| formula | space group | lab value | functional | ΔH_f [eV per atom] |
|---|---|---|---|---|
| TaC | P6_3/mmc | TaC (NaCl type, Fm-3m): formation enthalpy -34.2 kcal/mol (298 K) | r2SCAN meta-GGA | -0.67 |
| Y2Fe17C3 | R-3m | - | r2SCAN meta-GGA | -0.06 |
| Nb2VC2 | R-3m | - | r2SCAN meta-GGA | -0.56 |
| NaZnSb | P6_3/mmc | - | r2SCAN+rVV10 | -0.39 |
| NiBe4Al | F-43m | - | r2SCAN meta-GGA | -0.31 |
| K2BeC4 | I-42d | - | r2SCAN meta-GGA | 0.14 |
| KOH·4H2O | Cmm2 | - | r2SCAN meta-GGA | -1.12 |
| KPt2InS6 | C2/m | - | r2SCAN meta-GGA | -0.74 |
| La2Co2O5 | I-42m | - | r2SCAN meta-GGA | -2.43 |
| Ni2P2O7 | P-31m | - | r2SCAN+rVV10 | -2.00 |
| Cs2TaBr6 | I4/mmm | - | r2SCAN+rVV10 | -1.57 |
| ZnGa2SnAs4 | I-4 | - | r2SCAN meta-GGA | -0.35 |
| cubic double perovskite Ba2YBiO6 | - | - | r2SCAN+rVV10 | -2.74 |
| LiLuRhPt | F-43m | - | r2SCAN meta-GGA | -0.80 |
| CrPSe3 | R-3 | - | r2SCAN+rVV10 | -0.40 |
| PdB2S4 | I4/m | - | r2SCAN+rVV10 | -0.48 |